Within ωB97M-V//ωB97X-D3(BJ), gaseous Co(O)H2 (name: dihydridooxocobalt) (remark: a species has a lower, rearranged form; a ground state's spin is unsure; the neutral has a lower form) is found to have a change in the anion's energy on relaxing from the neutral's geometry of -0.66 eV. the gas-phase reaction CH3CH(CH3)NC(CH3)NC(CH3)CH3 → CH3C(CH3)NC(CH3)NH + CH3CHCH2 was studied in optB88-vdW//PBE0-D3(BJ) (remark: not checked against measurements), where its reaction enthalpy at 298 K equals 79.8 kJ/mol. Within r2SCAN-D4//ωB97X-D3(BJ), gaseous SbCl5 (name: antimony pentachloride) (remark: not checked against measurements) is found to have a vertical ionization energy of 10.59 eV, an adiabatic ionization energy of 10.50 eV, a vertical electron affinity of 2.61 eV, an adiabatic electron affinity of 3.76 eV and an anion vertical detachment energy of 4.36 eV. ScCu2 (I4/mmm) was studied in HSE06 (remark: not checked against measurements), where its product ρλ of resistivity and mean free path (constant mean free path, along a) equals 13.6 ×10⁻¹⁶ Ω m², its product ρλ of resistivity and mean free path (constant mean free path, along c) equals 15.5 ×10⁻¹⁶ Ω m² and its product ρλ of resistivity and mean free path (constant mean free path, averaged over directions) equals 14.1 ×10⁻¹⁶ Ω m². Within RPBE//rev-vdW-DF2, N2H4* → NH2NH* + H* on Mo(110) already carrying 10.7 × 10¹⁴ O adatoms/cm² (in-plane cell area 1.12 nm²) (remark: not checked against measurements; the layer rearranges into a lower form than its reference; the layer has a lower arrangement that the search missed) is found to have a reaction energy (each species adsorbed separately) of -0.65 eV. aqueous Ge-O scission with HCl as the etching species (Ge(OGeH3)(OH)2-OGeH3 cluster for GeO2) (microsolvated by 3 additional H2O, c(preassociated etchant) = 1 mol/L, associative path) was studied in PBE0-D3(BJ)/SMD//B3LYP-D4 (remark: this method missed its lab check; the change with temperature is unreliable), where its log10 of the Eyring rate per bond in s⁻¹ (80 °C, 1 mol/L of preassociated etchant) equals 7.6. Within r2SCAN+rVV10 on rescaled rev-vdW-DF2 geometries, the NiSi(010) slab with one Zn atom substituted at the Ni site 1.6 Å below its Ni/Si-terminated surface (b < a < c setting) (remark: the same calculation in rev-vdW-DF2 missed its lab check on pure metals; metastable, as a structure with a displaced host atom lies lower) is found to have a substitution energy (Zn taken from solid Zn, Ni returned to ferromagnetic solid Ni) of 1.88 eV and a segregation energy (from the like site 5.0 Å deep, negative if this site is favored) of -0.25 eV. The etch step H(g) → H (on the site's own Si), with the surface's Ge-Si parted (the first reaction of H• near the Si-Si dimer bond of (*Ge)2(*SiH)SiH; Ge in place of two of the site's Si neighbours) on (2×1) Si(100) with H on every dimer atom, one each (surface area of 1.18 nm² per cell) was studied in RPBE//r2SCAN+rVV10 (remark: not checked against measurements), where its reaction energy (from the separated reactants to the product) equals -1.08 eV. gaseous BMe(PH3) (name: methyl(phosphine)boron) was studied in PBE0-D3(BJ)//ωB97X-D3(BJ) (remark: not checked against measurements; a ground state's spin is unsure), where its vertical ionization energy equals 6.78 eV and its adiabatic electron affinity equals 0.19 eV. Within ωB97X-D3(BJ), the product complex of the gas-phase ligand exchange MoF6 + Al(CH3)3 → Mo(CH3)F5 + Al(CH3)2F (singlet) is found to have a Mo-F distance (bond that the reaction breaks) of 2.10 Å, a Mo-F Mayer bond order (bond that the reaction breaks) of 0.42, a Al-C distance (bond that the reaction breaks) of 4.23 Å, a Al-C Mayer bond order (bond that the reaction breaks) of 0.00, a Mo-C distance (bond that the reaction forms) of 2.12 Å and a Mo-C Mayer bond order (bond that the reaction forms) of 1.11. Within PBE0-D3(BJ) on r2SCAN+rVV10 geometries, the reaction Nb-O + H2O → Nb-OH + H-O of one molecule with one Nb-O bond in Nb2O5 (amorphous) (attack at Nb 5-fold coordinated by O, leaving O 2-fold coordinated by Nb with a 110° bond angle, one 1.86 Å bond chosen for low TS and product energies) (remark: not checked against measurements; a learned potential made the glass; other bonds change too; the search is unsure in glasses with a metal; counted from a lower form of the glass) is found to have an energy of the molecule beside the bond before it reacts (relative to the free gas and the empty glass) of -0.99 eV. Si dangling bond back-bonded to two Si and one O near the HfO2/Si(001) interface (0.4 Å into the Si from interface 1, the upper (001) face of Si against HfO2, total charge +1, reaction: Si-H + H on an anion → bare Si + H2) was studied in r2SCAN (remark: one path at one site in one model; the same calculation in HSE06 missed its lab check), where its energy of the initial state relative to the neutral dangling bond alone, H2 in the gas and a hole at the valence edge of Si equals -2.14 eV. the gas-phase reaction GeH3(OMe) → GeH2 + MeOH was studied in ωB97M(2)//PBE0-D3(BJ) (remark: not checked against measurements), where its reaction enthalpy at 298 K equals 176.2 kJ/mol. Within rev-vdW-DF2//r2SCAN+rVV10, the reaction SiMe3(NMe2) → C5H14NSi* + H* (by C-H scission, on the surface's metal atoms; SiMe3(NMe2) = (dimethylamino)trimethylsilane) on W(110), with half a layer of O in threefold hollows (2×1) (1.13 nm² cell) (remark: not checked against measurements) is found to have a reaction energy (from the separated reactants to the adsorbed products, with the surface annealed) of -0.52 eV. the HBr/β-Si3N4(0001) adsorption system, bare surface (coverage 0.67 per nm², reacted: split into Br (on Si) and H (on N), 1 Br-H bond opened) was studied in HSE06-D3//r2SCAN+rVV10 (remark: not checked against measurements; the surface is metastable, as it has a lower form; other products may be lower), where its reactive adsorption energy from the gas (negative if exothermic) equals -3.68 eV. The band of the antisymmetric N-H stretch of NH2 bonded to Hf and Si (one mode per cell) at the reacting site after the step N-H* + HfCl4 → N-HfCl3* + HCl on low-cristobalite SiO2(101) (NH2 coverage: 4.9 nm⁻²) (in-plane cell area of 1.6 nm²) was studied in r2SCAN+rVV10 (remark: one of several forms of this termination; the product may have lower forms), where its mean length of the stretching bonds equals 1.020 Å and its Cartesian force constant between the bond's two atoms (along the bond) equals 39.3 eV/Å². gaseous BH3(thf) (name: trihydrido(tetrahydrofuran)boron) was studied in CCSD(T)//ωB97X-D3(BJ) (remark: not checked against measurements), where its vertical ionization energy equals 10.39 eV and its adiabatic ionization energy equals 8.69 eV. Within r2SCAN, P on Si's site next to interstitial H in Si2N2O (Cmc21) (charge -2, C1 symmetry, atom: the defect's H, with 1 N as neighbours) (remark: may depend on the cell's size and k-points) is found to have a single-atom (Einstein) wavenumber (stiffest axis, with all other atoms held) of 2449 cm-1, a single-atom (Einstein) wavenumber (middle axis, with all other atoms held) of 1307 cm-1 and a single-atom (Einstein) wavenumber (softest axis, with all other atoms held) of 937 cm-1. Within ωB97X-D3(BJ), the transition state of the gas-phase ligand exchange Ru(EtCp)(dmpd) + Al(CH3)3 → Ru(EtCp)(CH3) + Al(dmpd)(CH3)2 (singlet path, step 1 of 2; dmpd: 2,4-dimethylpentadienyl) is found to have a Al-C distance (bond that the reaction forms) of 2.33 Å and a Al-C Mayer bond order (bond that the reaction forms) of 0.48. a rutile (100) TiO2/SnO2 SL (1 and 1 cation planes in turn, stress-free, space group Cmm2, the ideal rutile cell's axes) was studied in LDA (remark: not checked against measurements; the cell is polar, so this may be a frozen ferroelectric's response; undoped rutile TiO2 comes out much too soft), where its ionic polarization from formal charges equals 9.2 μC/cm². Within rev-vdW-DF2, Al(Me-amd)(CH3)2 adsorbed on Al-terminated RuAl(100) (Me-amd: N,N'-dimethylacetamidinate) is found to have a longest C-N bond length within the adsorbate of 1.54 Å and a C-C bond length within the adsorbate of 1.53 Å. Within r2SCAN+rVV10, polar orthorhombic (Pca21) ZrO2 with Ti on 6.25% of the cation sites ((001) film at 0% biaxial strain, one quasi-random Zr30Ti2O64 cell, uniform polarization reversal through the tetragonal structure) is found to have a volume per cation site (at the transition state) of 33.73 Å³ and a theoretical band gap (at the transition state) of 3.6 eV. erbium-doped wurtzite GaN (50% of cation sites) (zero stress, one Ga24Er24N48 special quasirandom structure (SQS)) was studied in HSE06 (remark: not checked against measurements), where its longitudinal sound speed along c at open circuit equals 5.16 km/s. the H3PO4-aided reaction of Si(NHSiH3)2(NH2)-NHSiH3 (SiN cluster model) with liquid water to break the Si-N bond (3 additional explicit H₂O, etchant at 1 mol L⁻¹, associative reaction path) was studied in ωB97M-V/SMD//B3LYP-D4 (remark: this method missed its lab check), where its Gibbs energy of the reactant complex relative to the separated reactants (25 °C) equals -0.4 kJ/mol, its Gibbs energy of the first transition state relative to the separated reactants (Si-O forms, 25 °C) equals 32.6 kJ/mol, its Gibbs energy of the first intermediate relative to the separated reactants (adduct, 25 °C) equals 18.0 kJ/mol, its Gibbs energy of the second transition state relative to the separated reactants (2 H transfers, 25 °C) equals 29.9 kJ/mol, its Gibbs energy of the second intermediate relative to the separated reactants (adduct, 25 °C) equals -10.2 kJ/mol and its Gibbs energy of the third transition state relative to the separated reactants (Si-N breaks, 25 °C) equals -6.3 kJ/mol.